DFT results

Calculations on NbW5Mo2 (I4/mmm, No. 139) with DFT-HSE06 yield a lowest zone-center optical phonon frequency (negative if imaginary) of 130.4 cm⁻¹.

Calculations on MoPt4 (I4/m) (+1% biaxial strain in the (001) plane) with MEAM (force field) yield a lowest zone-center optical phonon frequency (negative if imaginary) of 101.5 cm⁻¹.

With rev-vdW-DF2, we obtain for LaPtI (P-3m1, No. 164) (+0.75% isotropic strain within the (0001) plane) a lowest zone-center optical phonon frequency (negative if imaginary) of 44.73 cm⁻¹.

Calculations on Cu2BrI (P42cm) with HSE06+D3(BJ) yield a lowest zone-center optical phonon frequency (negative if imaginary) of -29.43 cm⁻¹.

With DFT-HSE06, we obtain for InMnP (P4/nmm, No. 129) a lowest zone-center optical phonon frequency (negative if imaginary) of 94.05 cm⁻¹.

Calculations on MgLa2Y (P4mm, No. 99) (-0.8% isotropic strain within the (001) plane) with DFT-PBEsol yield a lowest zone-center optical phonon frequency (negative if imaginary) of 66.93 cm⁻¹.

Calculations on Na2Ga2OSe3 (C2, No. 5) (-0.5% uniaxial deformation along [010]) with DFT-r2SCAN yield a lowest zone-center optical phonon frequency (negative if imaginary) of 64.49 cm⁻¹, a mean high-frequency relative permittivity of 4.709 and a polarization-averaged long-wavelength refractive index of 2.170.

With DFT-PBEsol, we obtain for CsMgAgS2 (Cmme, No. 67) (+3% isotropic strain within the (010) plane) a lowest zone-center optical phonon frequency (negative if imaginary) of 24.98 cm⁻¹.

Calculations on BaAu2SnS2Se2 (C2) with DFT-r2SCAN yield a lowest zone-center optical phonon frequency (negative if imaginary) of 34.40 cm⁻¹.

Calculations on Hf2TaNbGe2 (Immm, No. 71) ([001]–[010] shear strain: +1.5%) with DFT-r2SCAN yield a lowest zone-center optical phonon frequency (negative if imaginary) of 92.30 cm⁻¹.

Calculations on LaGaSe2 (P21) (+3% biaxial strain in the (001) plane, other dimensions held) with DFT-HSE06 yield a lowest zone-center optical phonon frequency (negative if imaginary) of 54.89 cm⁻¹.

With DFT-r2SCAN, we obtain for SrAuGe3 (I4mm, No. 107) a lowest zone-center optical phonon frequency (negative if imaginary) of 73.12 cm⁻¹.

Calculations on CsSnFBr2 (P21/m, No. 11) with HSE03+SOC yield a lowest zone-center optical phonon frequency (negative if imaginary) of -34.33 cm⁻¹.

With DFT-PBEsol, we obtain for Al2BAs3 (P3m1, No. 156) (-0.5% uniaxial deformation along [0001]) a lowest zone-center optical phonon frequency (negative if imaginary) of 61.03 cm⁻¹, a lattice thermal conductivity at 300 K, averaged over x, y and z of 28.90 W/m-K, a phonon thermal conductivity perpendicular to the c-axis at 300 K of 31.06 W/m-K, a κL along the c axis at 300 K of 24.58 W/m-K and a κl,avg (300 K, no isotope scattering) of 29.07 W/m-K.

With DFT-PBEsol, we obtain for Al2B4N3P3 (C222) (-1.5% uniaxial strain along [100]) a lowest zone-center optical phonon frequency (negative if imaginary) of 173.4 cm⁻¹, a lattice thermal conductivity at 300 K, averaged over x, y and z of 29.03 W/m-K and a κl,avg (300 K, no isotope scattering) of 29.28 W/m-K.

Calculations on In2GeCl2Br2 (Immm, No. 71) with r2SCAN+rVV10 yield a lowest zone-center optical phonon frequency (negative if imaginary) of -111.0 cm⁻¹.

With DFT-PBEsol, we obtain for NiCuAl2 (Cm, No. 8) a lowest zone-center optical phonon frequency (negative if imaginary) of 129.9 cm⁻¹, a dimensionless electron–phonon coupling λel-ph of 0.227 and an electronic mean free path ℓ at 300 K of 18.99 nm.

With PET-OMat-S (machine-learned potential), we obtain for KLa2NbO6 (C2/m, No. 12) a lowest zone-center optical phonon frequency (negative if imaginary) of 88.96 cm⁻¹.

Calculations on TlCu2InCl6 (R-3, No. 148) with DFT-HSE06 yield a lowest zone-center optical phonon frequency (negative if imaginary) of 33.14 cm⁻¹.

With DFT-r2SCAN, we obtain for MgZrNi2 (Fm-3m) (+0.75% shear strain between [001] and [110]) a lowest zone-center optical phonon frequency (negative if imaginary) of 116.7 cm⁻¹.

Calculations on BaZnInSn (R3m, No. 160) with DFT-PBEsol yield a lowest zone-center optical phonon frequency (negative if imaginary) of 53.11 cm⁻¹, a phonon resistivity ρph perpendicular to c at T = 300 K of 53.39 micro-ohm cm, a phonon-limited electrical resistivity ρc at 300 K of 87.55 micro-ohm cm, a dimensionless electron–phonon coupling λel-ph of 0.695 and an electronic mean free path ℓ at 300 K of 3.858 nm.

Calculations on LiScTe2 (P-3m1, No. 164) with GAM yield a lowest zone-center optical phonon frequency (negative if imaginary) of 82.25 cm⁻¹.

With DFT-PBEsol, we obtain for SrPbF6 (Fm-3m, No. 225) a lowest zone-center optical phonon frequency (negative if imaginary) of -26.81 cm⁻¹, a mean high-frequency relative permittivity of 2.019, a polarization-averaged long-wavelength refractive index of 1.421 and a ne − no of 0.000.

Calculations on YRu2In2C (P4/mmm, No. 123) with DFT-PBEsol yield a lowest zone-center optical phonon frequency (negative if imaginary) of -48.16 cm⁻¹.

Calculations on Cd3ZnS2Te2 (P3m1, No. 156) (P = 6 GPa) with PET-MAD-S 1.6 (machine-learned potential) yield a lowest zone-center optical phonon frequency (negative if imaginary) of 18.87 cm⁻¹.

With PET-OMat-S (machine-learned potential), we obtain for Mo4Rh3Pt (Cmm2, No. 35) a lowest zone-center optical phonon frequency (negative if imaginary) of 107.5 cm⁻¹.

With PET-OMat-S (machine-learned potential), we obtain for Ca2HfZrAs4 (P2/m, No. 10) a lowest zone-center optical phonon frequency (negative if imaginary) of 75.55 cm⁻¹.

Calculations on In2Al2AsBi3 (P3m1) with DFT-PBEsol yield a lowest zone-center optical phonon frequency (negative if imaginary) of 20.11 cm⁻¹, a lattice thermal conductivity at 300 K, averaged over x, y and z of 2.545 W/m-K, a phonon thermal conductivity perpendicular to the c-axis at 300 K of 2.954 W/m-K, a κL along the c axis at 300 K of 1.725 W/m-K and a κl,avg (300 K, no isotope scattering) of 2.545 W/m-K.

Calculations on TiS (P63/mmc) (-3.6% uniaxial strain along [1-100], other dimensions held) with DFT-r2SCAN yield a lowest zone-center optical phonon frequency (negative if imaginary) of 252.4 cm⁻¹.

Calculations on Ge5Si2C (Cmm2) (at 12 GPa) with DFT-HSE06 yield a lowest zone-center optical phonon frequency (negative if imaginary) of 79.41 cm⁻¹.

With DFT-HSE06, we obtain for NiCu3Al4 (P4/mmm, No. 123) a lowest zone-center optical phonon frequency (negative if imaginary) of 93.62 cm⁻¹.

Calculations on ZrTe (P4/nmm, No. 129) (+2.4% (001) biaxial strain, out-of-plane dimension fixed) with rVV10 (remark: doubtful) yield a lowest zone-center optical phonon frequency (negative if imaginary) of 46.63 cm⁻¹.